| Formula | Symmetry | Functional | Mean bond length between the Na site and its 3 nearest neighbours [Å] |
|---|---|---|---|
| Na<sub>2</sub>CO<sub>3</sub> | P2<sub>1</sub>/m, no. 11 | GGA-PBEsol | 2.346 |
| ordered Na<sub>0.5</sub>K<sub>0.5</sub>InO | Cm, no. 8 | r2SCAN meta-GGA | 2.504 |